Simulation summary

Crystal	Case	Method	Remark	Activation barrier relative to the adsorbed reactant [eV]	Transition-state energy referenced to the vapor-phase reactant [eV]
reaction Al(CH3CH(CH2)CH3)3* → Al(CH3CH(CH2)CH3)2* + CH3CH(CH2)CH3* on Al-terminated θ-CuAl2(001) precovered with 1.6 Me-amd per nm²	1.83 nm² cell, Me-amd: N,N'-dimethylacetamidinate	r2SCAN+rVV10//rev-vdW-DF2	the same calculation in rev-vdW-DF2 missed its lab check on clean surfaces' barriers	0.13	-1.25